First-principles data

gaseous AsH(NH2)⁺, singlet, cation of: amidohydridoarsenic by ωB97X-D3(BJ) => As-H distance (center to ligand) 1.521 Å, As-N distance 1.726 Å, H-As-N angle 94 degrees
gaseous AsH2(SH), name: (sulfanyl)arsine by ωB97X-D3(BJ) => As-H distance (center to ligand) 1.517 Å, As-S distance 2.230 Å, H-As-H angle 93 degrees, H-As-S angle 96 degrees
gaseous AsHMe⁻, singlet, anion of: hydrido(methyl)arsenic by ωB97X-D3(BJ) => As-H distance (center to ligand) 1.537 Å, As-C distance 2.013 Å, C-As-H angle 94 degrees
gaseous AsH2(OiPr)⁻, doublet, anion of: isopropoxyarsine by ωB97X-D3(BJ) (remark: the ion is at best metastable) => As-H distance (center to ligand) 1.527 Å, As-O distance 2.302 Å, H-As-H angle 93 degrees, smallest H-As-O angle 84 degrees, largest H-As-O angle 89 degrees
gaseous AsH2(NEtMe)⁻, doublet, anion of: (ethylmethylamino)arsine by ωB97X-D3(BJ) (remark: the ion is at best metastable) => As-H distance (center to ligand) 1.525 Å, As-N distance 2.524 Å, H-As-H angle 93 degrees, smallest H-As-N angle 83 degrees, largest H-As-N angle 87 degrees
gaseous AsH2(CF3) by PBE0-D3(BJ) => As-H distance (centre to ligand) 1.517 Å, As-C distance (centre to ligand) 2.006 Å, intrinsic atomic orbital charge on the central As 0.19 e, Bader charge on the central As 0.88 e
gaseous AsH2(OSiMe3)⁺, doublet, cation of: (trimethylsiloxy)arsine by ωB97X-D3(BJ) => As-H distance (center to ligand) 1.510 Å, As-O distance 1.679 Å, H-As-H angle 109 degrees, smallest H-As-O angle 105 degrees, largest H-As-O angle 110 degrees
gaseous AsH2Br by PBE0-D3(BJ) => As-H distance (centre to ligand) 1.522 Å, As-Br distance (centre to ligand) 2.345 Å, intrinsic atomic orbital charge on the central As 0.26 e, Bader charge on the central As 0.91 e
gaseous AsH(NMe2)⁺, singlet, cation of: (dimethylamido)hydridoarsenic by ωB97X-D3(BJ) => As-H distance (center to ligand) 1.520 Å, As-N distance 1.728 Å, H-As-N angle 95 degrees
gaseous AsHF2, name: difluoroarsine by ωB97X-D3(BJ) => As-H distance 1.532 Å, As-F distance (center to ligand) 1.735 Å, F-As-F angle 97 degrees, F-As-H angle 94 degrees
gaseous AsH2(OH) by PBE0-D3(BJ) => As-H distance (centre to ligand) 1.532 Å, As-O distance (centre to ligand) 1.796 Å, intrinsic atomic orbital charge on the central As 0.51 e, Bader charge on the central As 1.19 e
gaseous AsH2(NCO), name: (isocyanato)arsine by ωB97X-D3(BJ) => As-H distance (center to ligand) 1.518 Å, As-N distance 1.853 Å, H-As-H angle 92 degrees, H-As-N angle 95 degrees
gaseous AsH2(vinyl)⁺, doublet, cation of: vinylarsine by ωB97X-D3(BJ) => As-H distance (center to ligand) 1.495 Å, As-C distance (center to ligand) 1.857 Å, smallest C-As-H angle 111 degrees, largest C-As-H angle 112 degrees, H-As-H angle 110 degrees
gaseous AsH2(OiPr) by PBE0-D3(BJ) => As-H distance (centre to ligand) 1.534 Å, As-O distance (centre to ligand) 1.781 Å, intrinsic atomic orbital charge on the central As 0.51 e, Bader charge on the central As 1.18 e
gaseous AsH2Cl⁺, doublet, cation of: chloroarsine by ωB97X-D3(BJ) => As-H distance (center to ligand) 1.503 Å, As-Cl distance 2.056 Å, Cl-As-H angle 108 degrees, H-As-H angle 112 degrees
gaseous AsH2(OSiMe3) by PBE0-D3(BJ) => As-H distance (centre to ligand) 1.533 Å, As-O distance (centre to ligand) 1.780 Å, intrinsic atomic orbital charge on the central As 0.52 e, Bader charge on the central As 1.20 e
gaseous AsHMe2, name: dimethylarsine by ωB97X-D3(BJ) => As-H distance (center to ligand) 1.521 Å, As-C distance (center to ligand) 1.964 Å, C-As-C angle 97 degrees, C-As-H angle 96 degrees
gaseous AsH3 by PBE0-D3(BJ) => As-H distance (centre to ligand) 1.518 Å, intrinsic atomic orbital charge on the central As 0.03 e, Bader charge on the central As 0.80 e